Compound; Symmetry; System; Functional; Result
orthorhombic Nb6WFe; Amm2, no. 38; -; GGA-PBEsol; volume 16.3 Å³/atom
trigonal KNaPH; P3m1, no. 156; +1.5% strain applied along the [11-20] axis; GGA-PBEsol; computed smallest direct gap 1.460 eV
scheelite-type SrZnF4; -; +1.5% biaxial (100) strain at constant perpendicular cell length; GGA-PBEsol; "median energy of the optical transitions 12.70 eV; energy relative to the unstrained cell 1.785 meV/atom; mean in-plane stress, positive in tension 1.943 GPa"
trigonal MgCd4Zn3Se8; P3m1, no. 156; -; HSE; "density 5.113 g/cm³; mean distance to the nearest neighbour 2.545 Å; lattice constant a 4.203 Å; lattice constant c 27.64 Å; mean distance from the Se site to its 4 nearest neighbours 2.581 Å"